Computed values

1. a-InGaZnO4 (low density, 4.75 g/cc), O atom (bonded to 1 In, 1 Ga and 1 Zn at 1.83 to 2.09 Å) (the lower in coupling of 2 such), sample 7, generated by quenching, no defect introduced: HSE06 on r2SCAN geometries (remark: such values missed their lab check; a learned potential made the glass) quadrupole coupling C_Q of ¹⁷O 4.32 MHz